Simulation summary

At the r2SCAN+rVV10 level, a single Co adatom on Cu(111) with Mg in a quarter of its top layer (remark: the added element's arrangement is assumed) shows a distance to the nearest Cu atom (at its lowest site) of 2.37 Å, a height above the clean surface's outermost atom (at its lowest site) of 1.13 Å, a Bader charge (at its lowest site) of -0.19 e and a magnitude of its Hirshfeld spin moment (at its lowest site) of 2.04 μB.